rVV10 run on C₄H₅BrN₂O (P-1) (remark: doubtful) finished: mean electron mass = 4.14 m_e